First-principles data

Formula; Space group; System; Method; Result; measured
(10-11) In2Sn7 surface; #162; film thickness 8.5 Å; PBEsol; WF 3.98 eV; -
Mg2Rh; -; (110) slab, ≈11-Å-thick layer; r²SCAN; density of electronic states g(E) within roughly 0.2 eV on either side of the Fermi level 0.441 states/eV per atom; -
(1 0 0) Rb2RuCl4Br2 surface; #139; film thickness 14.2 Å; LDA; net spin moment 0.22 Bohr magnetons per atom; -
RuFeP2; #26; Co at the Fe position (Co_{Fe}), on 1 of 8 sublattice sites; PBEsol; "a 3.069 angstrom; unit-cell edge length b 5.942 angstrom; unit cell dimension c 5.283 angstrom; doped-site bond distance d_avg, averaged over the 6 nearest neighbours 2.288 angstrom; ΔV_atom/V_atom 0.201 %"; -
Pt4CuSe8; #166; S at the Se position (S_{Se}) (3-fold site), on 1 of 16 sublattice sites; BLYP; density of electronic states g(E) within roughly 0.4 eV on either side of the Fermi level 0.269 states/eV per atom; -
Sr2Zr3O8; #12; -; HSE06; "a 11.85 angstrom; unit-cell edge length b 6.561 angstrom; unit cell dimension c 5.481 angstrom; crystal density 4.808 g cm⁻³; ⟨d_NN⟩ 2.133 angstrom; β (conventional cell) 110.8 deg"; -
CdInAsS; R3m; (11-20) surface, 10.6 Å film; PBEsol; conduction band minimum below the vacuum level 4.28 eV; -
(11-20) burnt lime surface; #194; film thickness 9.9 Å; PBEsol; calculated energy gap 2.55 eV; bulk CaO (NaCl type, Fm-3m): band gap = 7.0 eV (approximate value)